optB88-vdW//PBE0-D3(BJ) predicts that the gas-phase reaction CH2CHCCH → CH2CCCH + H has a reaction enthalpy at 298 K of 390.5 kJ mol⁻¹.

r2SCAN gives an In atom (bonded to 5 O; to 6 O without the defect; 2.25 Å from the defect) at an O vacancy (charge +2; the missing O was bonded to 3 In and 1 Ga; nearest metals Ga at 2.1 Å, In at 2.3 Å, In at 2.4 Å, In at 2.5 Å and Zn at 3.1 Å) in amorphous InGaZnO4 (remark: not checked against measurements; a learned potential made the glass; includes a lasting rearrangement of the glass; without the cell's charged background, about 0.2 eV higher per unit of positive charge; with the core hole its sign may differ) an initial-state chemical shift of the In 1s binding energy from its mean in the defect-free film of 0.10 eV and an initial-state ΔBE(In 1s) vs. the same atom without the defect of 0.15 eV.

RPBE//r²SCAN+rVV10 predicts that the reaction H2S(g) → S(surface) + H2(g) on initially bare Mo(100), after adsorbing 10.1 S per nm² (0.79 nm² cell) (remark: r2SCAN+rVV10 missed its lab check; r2SCAN+rVV10's magnetism here may be an artefact) has an avg. reaction energy, zero to current coverage of -2.20 eV.

r²SCAN-D4//ωB97X-D3(BJ) gives the product complex of the vapor-phase ligand redistribution WOCl$_{4}$ + Al(CH$_{3}$)$_{3}$ → WO(CH$_{3}$)Cl$_{3}$ + Al(CH$_{3}$)$_{2}$Cl (S = 0) (remark: not checked against measurements) a ΔH(298 K) relative to separated reactants of -129.9 kJ mol⁻¹.